First-principles data

| compound | space group | system | functional | result |
|---|---|---|---|---|
| monoclinic Ba2CaAg2S4 | C2/m | (010) slab, slab thickness = 4.0 Å | SOGGA | electron affinity 2.05 eV |
| rhombohedral LaZnAsN | R3m | (11-20) slab, slab thickness = 7.9 Å | PBEsol | surface energy 0.81 J/m2 |